We ran a calculation of effective masses (r²SCAN on HSE06's structure, without spin-orbit coupling) on Ag$_2$GeS$_3$ [Cmc2$_1$] and found that its average hole effective mass is 1.15 m₀, its m*$_{DOS}$,e is 0.19 m₀, its electron effective mass in the lightest direction is 0.16 m₀, its heaviest principal electron mass is 0.24 m₀, its energy separation to the next conduction band at the CBM is 1.14 eV and its m*$_{DOS}$,h is 1.85 m₀.